Simulation summary

Task: estimate the vdW-DF2 result for MgPSe (Pmn21, #31).
Answer: density of states within about 0.2 eV of the Fermi energy 0.445 states/eV per atom

Q: What does r2SCAN+rVV10 give for hexagonal YSi2 (+3.6% [1-100] uniaxial strain, lateral dimensions fixed)?
A: The density of states within about 0.2 eV of the Fermi energy is 0.543 states/eV per atom, the average Fermi velocity is 7.299 10⁵ m/s and the σ (uniaxial, tension positive) is 3.413 GPa.

Q: What does rVV10 give for HfZrSe2Te2 (Cm, #8)?
A: The density of states within about 0.2 eV of the Fermi energy is 0.201 states/eV per atom.

Task: estimate the mBEEF result for LaPdCuZn (R3m, #160) (-2.4% (11-20) biaxial strain).
Answer: density of states within about 0.2 eV of the Fermi energy 0.536 states/eV per atom and average Fermi velocity 5.262 10⁵ m/s

Q: What does HSE06 give for C15b Laves phase MgCu4Sn?
A: The density of states within about 0.2 eV of the Fermi energy is 0.123 states/eV per atom.

Task: estimate the MS-PBEl result for Ca2GaSn (Amm2).
Answer: density of states within about 0.2 eV of the Fermi energy 0.306 states/eV per atom and average Fermi velocity 4.702 10⁵ m/s

Task: estimate the PBEsol result for Zr2CO (R-3m, #166).
Answer: density of states within about 0.2 eV of the Fermi energy 0.296 states/eV per atom, average Fermi velocity 6.860 10⁵ m/s, VRH shear modulus G 121.5 GPa, VRH Young's modulus 307.0 GPa, elastic tensor component C11 388.1 GPa and elastic tensor component C12 135.7 GPa

Task: estimate the LDA result for HfTiSi (I4/mmm, #139).
Answer: density of states within about 0.2 eV of the Fermi energy 0.883 states/eV per atom

Q: What does r2SCAN give for AuInPd (R-3m)?
A: The density of states within about 0.2 eV of the Fermi energy is 0.339 states/eV per atom.

Q: What does WC give for Rh3Sb (P63/mmc, #194)?
A: The density of states within about 0.2 eV of the Fermi energy is 0.772 states/eV per atom.

Task: estimate the r2SCAN result for Y2PdAg (P4/mmm) (+1% biaxial strain in the (110) plane).
Answer: density of states within about 0.2 eV of the Fermi energy 0.725 states/eV per atom, strain energy 1.502 meV per atom and half-trace of the in-plane stress tensor (compression negative) 1.107 GPa

Q: What does LDA give for LaAl2SiSn (P3m1, #156)?
A: The density of states within about 0.2 eV of the Fermi energy is 0.399 states/eV per atom.